Computed values

anatase TiO2 co-doped with 1 Be and 2 Ta on Ti sites per 8 formula units, minimum-energy configuration among those examined, no residual stress, sp. gr. P1, anatase parent-cell axes (a ≤ b), monodomain at constant strain and 0 K | DFT (LDA) (remark: the same calculation in r2SCAN+rVV10 missed its lab check; the cell is polar, so this may be a frozen ferroelectric's response) | mean static permittivity: 34.7 | static permittivity along a: 39.7 | static permittivity along b: 44.1 | static permittivity along c: 20.4
tetragonal (P42/nmc) ZrO2 with Ge on 25% of the cation sites, stress-free, one quasi-random Zr24Ge8O64 cell | DFT (r2SCAN) (remark: the same calculation in r2SCAN+rVV10 missed its lab check; the tetragonal cell is distorted, and is tetragonal only on average) | mean static permittivity (at fixed strain): 30.3 | lowest principal static permittivity (at fixed strain): 18.0 | middle principal static permittivity (at fixed strain): 35.5 | highest principal static permittivity (at fixed strain): 37.4
tetragonal HfO2:Te (P42/nmc, Te at 12.5% of cations), cell and ions relaxed to zero stress, single Hf28Te4O64 SQS cell | DFT (LDA) (remark: the same calculation in r2SCAN+rVV10 missed its lab check; the tetragonal cell is distorted, and is tetragonal only on average) | mean static permittivity (at fixed strain): 43.7 | lowest principal static permittivity (at fixed strain): 23.5 | middle principal static permittivity (at fixed strain): 36.9 | highest principal static permittivity (at fixed strain): 70.8
polar orthorhombic (Pca21) ZrO2 with Mg on 3.12% of the cation sites and compensating vacancies on 1.56% of the O sites, film orientation (001), +3% biaxial strain, Zr31MgO63 simulation cell, one quasi-random structure | DFT (LDA) (remark: not checked against measurements) | mean static permittivity (at fixed strain): 27.8 | static permittivity normal to the film (at fixed strain): 28.7 | mean optical permittivity: 5.40 | static permittivity along the long axis a (at fixed strain): 22.7 | static permittivity along b (at fixed strain): 31.9 | static permittivity along the polar axis c (at fixed strain): 28.7
perovskite CaTiO3 with 6 Ti replaced by Zr in a supercell of 8 formula units, single SQS cell clamped at its stress-free shape and volume, P21 space group, pseudocubic setting with a ≤ b ≤ c, one domain, T = 0 K | DFT (PBEsol) (remark: the same calculation in r2SCAN+rVV10 missed its lab check; the cell is polar, so this may be a frozen ferroelectric's response; r2SCAN+rVV10 overestimates undoped CaTiO3's permittivity) | mean static permittivity: 45.0 | static permittivity along a: 42.4 | static permittivity along b: 45.1 | static permittivity along c: 47.4
Ruddlesden-Popper-type Sr5Ti4O13, (001) film clamped to the lattice of SrVO3, space group Ccce, the ideal Ruddlesden-Popper cell's axes a ≤ b, single domain at 0 K and fixed strain | r2SCAN+rVV10 with PBEsol's Born charges and ε∞ (remark: this method missed its lab check) | mean static permittivity: 85.2 | static permittivity normal to the film: 71.1 | static permittivity along a: 92.3 | static permittivity along b: 92.3 | static permittivity along c: 71.1
LaLuO3 in its perovskite form, epitaxial (001) film at +3% misfit strain, P21/m symmetry, a_pc ≤ b_pc, single-domain state at 0 K, strain held fixed | DFT (PBEsol) (remark: not checked against measurements) | mean static permittivity: 37.3 | static permittivity normal to the film: 25.8 | static permittivity along a: 39.9 | static permittivity along b: 46.3 | static permittivity along c: 25.7
t-phase ZrO2 (P42/nmc) with 12.5% Al (cation-site basis) and 3.12% compensating O vacancies (O-site basis), cell and ions relaxed to zero stress, single Zr28Al4O62 SQS cell | r2SCAN+rVV10 (remark: this method missed its lab check; the tetragonal cell is distorted, and is tetragonal only on average) | mean static permittivity (at fixed strain): 26.5 | lowest principal static permittivity (at fixed strain): 22.1 | middle principal static permittivity (at fixed strain): 27.5 | highest principal static permittivity (at fixed strain): 30.0
t-phase HfO2 (P42/nmc) with 6.25% Mg (cation-site basis) and 3.12% compensating O vacancies (O-site basis), Hf30Mg2O62 SQS supercell, one configuration, matched to the polar phase's (001) plane at 0% biaxial strain, own lowest-energy orientation | DFT (r2SCAN) (remark: the same calculation in r2SCAN+rVV10 missed its lab check; the tetragonal cell is distorted, and is tetragonal only on average) | mean static permittivity (at fixed strain): 34.9 | static permittivity normal to the film (at fixed strain, with its fourfold axis in the film's plane): 38.0 | lowest principal static permittivity (at fixed strain): 19.1 | middle principal static permittivity (at fixed strain): 34.8 | highest principal static permittivity (at fixed strain): 50.7
t-phase HfO2 (P42/nmc) with 12.5% Y (cation-site basis) and 3.12% compensating O vacancies (O-site basis), Hf28Y4O62 SQS supercell, one configuration, matched to the polar phase's (111) plane at 0% biaxial strain, own lowest-energy orientation | DFT (LDA) (remark: the same calculation in r2SCAN+rVV10 missed its lab check; the tetragonal cell is distorted, and is tetragonal only on average) | mean static permittivity (at fixed strain): 30.4 | static permittivity normal to the film (at fixed strain, with its fourfold axis at about 55° to the film's normal): 27.2 | lowest principal static permittivity (at fixed strain): 26.9 | middle principal static permittivity (at fixed strain): 29.1 | highest principal static permittivity (at fixed strain): 35.1
t-phase ZrO2 (P42/nmc) with 6.25% Al (cation-site basis) and 1.56% compensating O vacancies (O-site basis), Zr30Al2O63 SQS supercell, one configuration, matched to the polar phase's (111) plane at -2% biaxial strain, own lowest-energy orientation | DFT (r2SCAN) (remark: the same calculation in r2SCAN+rVV10 missed its lab check; the tetragonal cell is distorted, and is tetragonal only on average) | mean static permittivity (at fixed strain): 33.6 | static permittivity normal to the film (at fixed strain, with its fourfold axis at about 55° to the film's normal): 35.3 | lowest principal static permittivity (at fixed strain): 19.1 | middle principal static permittivity (at fixed strain): 39.3 | highest principal static permittivity (at fixed strain): 42.3
P21/c HfO2 with N substituting on 3.12% of anion sites, charge-balanced by O vacancies at 1.56% site concentration, Hf32O61N2 supercell, zero stress | hybrid DFT (HSE06) | mean static permittivity (at fixed strain): 17.0 | lowest principal static permittivity (at fixed strain): 14.7 | middle principal static permittivity (at fixed strain): 17.6 | highest principal static permittivity (at fixed strain): 18.6
La–Y co-doped polar o-phase Hf0.5Zr0.5O2 (Pca2_1) with La on 3.12% and Y on 3.12% of cation sites, compensated by vacancies on 1.56% of O sites, cell and ions relaxed to zero stress, single Hf15Zr15LaYO63 SQS cell | DFT (r2SCAN) | mean static permittivity (at fixed strain): 24.1 | static permittivity along the long axis a (at fixed strain): 21.1 | static permittivity along b (at fixed strain): 25.3 | static permittivity along the polar axis c (at fixed strain): 25.8
anatase TiO2 with 1 Er for Ti and 1 F for O in 8 formula units, lowest arrangement found, stress-free, space group Cm, the ideal anatase cell's axes a ≤ b, single domain at 0 K and fixed strain | DFT (PBEsol) (remark: the same calculation in r2SCAN+rVV10 missed its lab check; a very soft mode makes the permittivity uncertain along one axis; functionals disagree over twofold along one direction; functionals disagree on whether it's polar; the cell is polar, so this may be a frozen ferroelectric's response) | mean static permittivity: 133 | static permittivity along a: 48.3 | static permittivity along b: 325 | static permittivity along c: 24.4
KNbO3 in its perovskite form, epitaxial (001) film at 0% misfit strain, R3m symmetry, a_pc ≤ b_pc, single-domain state at 0 K, strain held fixed | DFT (PBEsol) (remark: the same calculation in r2SCAN+rVV10 missed its lab check; the cell is polar, so this may be a frozen ferroelectric's response) | mean static permittivity: 45.6 | static permittivity normal to the film: 45.1 | static permittivity along a: 45.8 | static permittivity along b: 45.8 | static permittivity along c: 45.1
P21/c HfO2 with 12.5% of the cations replaced by Lu and 12.5% by Ta, cell and ions relaxed to zero stress, single Hf24Lu4Ta4O64 SQS cell | DFT (LDA) | mean static permittivity (at fixed strain): 18.2 | lowest principal static permittivity (at fixed strain): 14.7 | middle principal static permittivity (at fixed strain): 18.9 | highest principal static permittivity (at fixed strain): 21.0
HfO2, polar orthorhombic phase (Pca21), (001)-oriented film, -1% biaxial strain | DFT (PBEsol) (remark: not checked against measurements) | mean static permittivity (at fixed strain): 21.4 | static permittivity normal to the film (at fixed strain): 21.6 | mean optical permittivity: 5.14 | static permittivity along the long axis a (at fixed strain): 19.2 | static permittivity along b (at fixed strain): 23.4 | static permittivity along the polar axis c (at fixed strain): 21.6
Gd,Nb-codoped polar orthorhombic Hf0.5Zr0.5O2 (Pca2₁) with 12.5% Gd and 12.5% Nb on the cation sites, cell and ions relaxed to zero stress, single Hf12Zr12Gd4Nb4O64 SQS cell | DFT (PBEsol) | mean static permittivity (at fixed strain): 27.5 | static permittivity along the long axis a (at fixed strain): 23.4 | static permittivity along b (at fixed strain): 30.4 | static permittivity along the polar axis c (at fixed strain): 28.6
t-phase ZrO2 (P42/nmc) with 6.25% Sc (cation-site basis) and 1.56% compensating O vacancies (O-site basis), Zr30Sc2O63 SQS supercell, one configuration, matched to the polar phase's (111) plane at +3% biaxial strain, own lowest-energy orientation | DFT (PBEsol) (remark: the same calculation in r2SCAN+rVV10 missed its lab check; the tetragonal cell is distorted, and is tetragonal only on average) | mean static permittivity (at fixed strain): 32.9 | static permittivity normal to the film (at fixed strain, with its fourfold axis at about 55° to the film's normal): 25.1 | lowest principal static permittivity (at fixed strain): 20.8 | middle principal static permittivity (at fixed strain): 28.3 | highest principal static permittivity (at fixed strain): 49.5
tetragonal Hf0.5Zr0.5O2:Ge (P42/nmc, Ge at 6.25% of cations), Hf15Zr15Ge2O64 SQS supercell, one configuration, matched to the polar phase's (111) plane at 0% biaxial strain, own lowest-energy orientation | DFT (r2SCAN) (remark: the same calculation in r2SCAN+rVV10 missed its lab check; the tetragonal cell is distorted, and is tetragonal only on average) | mean static permittivity (at fixed strain): 39.2 | static permittivity normal to the film (at fixed strain, with its fourfold axis at about 55° to the film's normal): 42.8 | lowest principal static permittivity (at fixed strain): 18.0 | middle principal static permittivity (at fixed strain): 45.7 | highest principal static permittivity (at fixed strain): 53.8
t-phase HfO2 (P42/nmc) with 6.25% Al (cation-site basis) and 1.56% compensating O vacancies (O-site basis), Hf30Al2O63 SQS supercell, one configuration, matched to the polar phase's (001) plane at -2% biaxial strain, own lowest-energy orientation | DFT (LDA) (remark: the same calculation in r2SCAN+rVV10 missed its lab check; the tetragonal cell is distorted, and is tetragonal only on average) | mean static permittivity (at fixed strain): 26.8 | static permittivity normal to the film (at fixed strain, with its fourfold axis along the film's normal): 21.3 | lowest principal static permittivity (at fixed strain): 20.2 | middle principal static permittivity (at fixed strain): 29.6 | highest principal static permittivity (at fixed strain): 30.6
monoclinic (P21/c) ZrO2 with Ni on 9.38% of the cation sites and compensating vacancies on 4.69% of the O sites, stress-free, one quasi-random Zr29Ni3O61 cell | hybrid DFT (HSE06) | mean static permittivity (at fixed strain): 18.3 | lowest principal static permittivity (at fixed strain): 16.4 | middle principal static permittivity (at fixed strain): 18.5 | highest principal static permittivity (at fixed strain): 20.0
polar orthorhombic (Pca21) ZrO2 with Sr on 6.25% of the cation sites and compensating vacancies on 3.12% of the O sites, (001) film at 0% biaxial strain, one quasi-random Zr30Sr2O62 cell | DFT (LDA) (remark: not checked against measurements) | mean static permittivity (at fixed strain): 25.2 | static permittivity normal to the film (at fixed strain): 28.3 | mean optical permittivity: 5.35 | static permittivity along the long axis a (at fixed strain): 21.7 | static permittivity along b (at fixed strain): 25.5 | static permittivity along the polar axis c (at fixed strain): 28.3
monoclinic P21/c HfO2 doped with 6.25% Ti on the cation sites, Hf30Ti2O64 SQS supercell, one configuration, matched to the polar phase's (001) plane at +2% biaxial strain, own lowest-energy orientation | r2SCAN+rVV10 (remark: not checked against measurements) | mean static permittivity (at fixed strain): 18.5 | static permittivity normal to the film (at fixed strain, with its long axis in the film's plane and its twofold axis in the film's plane): 21.5 | mean optical permittivity: 4.68 | lowest principal static permittivity (at fixed strain): 15.1 | middle principal static permittivity (at fixed strain): 18.7 | highest principal static permittivity (at fixed strain): 21.7
polar orthorhombic (Pca21) Hf0.5Zr0.5O2 with B on 6.25% of the cation sites and compensating vacancies on 1.56% of the O sites, cell and ions relaxed to zero stress, single Hf15Zr15B2O63 SQS cell | DFT (r2SCAN) | mean static permittivity (at fixed strain): 23.4 | static permittivity along the long axis a (at fixed strain): 19.3 | static permittivity along b (at fixed strain): 24.4 | static permittivity along the polar axis c (at fixed strain): 26.4
P21/c monoclinic phase of HfO2 with Bi dopants at 6.25% of cation sites and charge-neutralizing O vacancies at 1.56% of sites, cell and ions relaxed to zero stress, single Hf30Bi2O63 SQS cell | DFT (LDA) | mean static permittivity (at fixed strain): 18.3 | lowest principal static permittivity (at fixed strain): 15.2 | middle principal static permittivity (at fixed strain): 19.1 | highest principal static permittivity (at fixed strain): 20.5
P21/c monoclinic phase of HfO2 with Sc dopants at 6.25% of cation sites and charge-neutralizing O vacancies at 1.56% of sites, Hf30Sc2O63 SQS supercell, one configuration, matched to the polar phase's (111) plane at 0% biaxial strain, own lowest-energy orientation | DFT (PBEsol) (remark: not checked against measurements; the monoclinic phase is strongly distorted) | mean static permittivity (at fixed strain): 24.4 | static permittivity normal to the film (at fixed strain, with its long axis at about 55° to the film's normal, its twofold axis at about 55° to the film's normal and the normal within its acute angle): 21.5 | mean optical permittivity: 4.91 | lowest principal static permittivity (at fixed strain): 16.3 | middle principal static permittivity (at fixed strain): 22.6 | highest principal static permittivity (at fixed strain): 34.2
P21/c HfO2 with 6.25% of the cations replaced by Al and 6.25% by V, cell and ions relaxed to zero stress, single Hf28Al2V2O64 SQS cell | DFT (LDA) | mean static permittivity (at fixed strain): 24.5 | lowest principal static permittivity (at fixed strain): 16.0 | middle principal static permittivity (at fixed strain): 24.2 | highest principal static permittivity (at fixed strain): 33.3
t-phase ZrO2 (P42/nmc) with 3.12% Sr (cation-site basis) and 1.56% compensating O vacancies (O-site basis), Zr31SrO63 SQS supercell, one configuration, matched to the polar phase's (001) plane at -1% biaxial strain, own lowest-energy orientation | DFT (LDA) (remark: the same calculation in r2SCAN+rVV10 missed its lab check) | mean static permittivity (at fixed strain): 40.1 | static permittivity normal to the film (at fixed strain, with its fourfold axis in the film's plane): 51.0 | lowest principal static permittivity (at fixed strain): 21.9 | middle principal static permittivity (at fixed strain): 45.0 | highest principal static permittivity (at fixed strain): 53.2
polar orthorhombic (Pca21) Hf0.5Zr0.5O2 with Gd on 12.5% of the cation sites and compensating vacancies on 3.12% of the O sites, film orientation (001), -2% biaxial strain, Hf14Zr14Gd4O62 simulation cell, one quasi-random structure | r2SCAN+rVV10 (remark: not checked against measurements) | mean static permittivity (at fixed strain): 22.8 | static permittivity normal to the film (at fixed strain): 26.3 | mean optical permittivity: 4.78 | static permittivity along the long axis a (at fixed strain): 19.7 | static permittivity along b (at fixed strain): 22.3 | static permittivity along the polar axis c (at fixed strain): 26.3
tetragonal (P42/nmc) ZrO2 with Y on 12.5% of the cation sites and Nb on 12.5% of the cation sites, stress-free, one quasi-random Zr24Y4Nb4O64 cell | DFT (r2SCAN) (remark: the same calculation in r2SCAN+rVV10 missed its lab check) | mean static permittivity (at fixed strain): 37.4 | lowest principal static permittivity (at fixed strain): 22.4 | middle principal static permittivity (at fixed strain): 44.1 | highest principal static permittivity (at fixed strain): 45.8
tetragonal (P42/nmc) ZrO2 with Y on 6.25% of the cation sites and compensating vacancies on 1.56% of the O sites, clamped to the polar phase's (111) plane at 0% biaxial strain, in its own lowest orientation, one quasi-random Zr30Y2O63 cell | DFT (r2SCAN) (remark: the same calculation in r2SCAN+rVV10 missed its lab check) | mean static permittivity (at fixed strain): 44.7 | static permittivity normal to the film (at fixed strain, with its fourfold axis at about 55° to the film's normal): 43.2 | lowest principal static permittivity (at fixed strain): 20.4 | middle principal static permittivity (at fixed strain): 56.3 | highest principal static permittivity (at fixed strain): 57.5